amorphous InGaZnO4 of low density (4.75 g/cm³), O atom (bonded to 2 In, 1 Ga and 1 Zn at 1.92 to 2.36 Å), defect-free, quenched sample 3 | r²SCAN with semicore states (remark: such values missed their lab check; a learned potential made the glass) | ¹⁷O QCC (C_Q) 3.43 MHz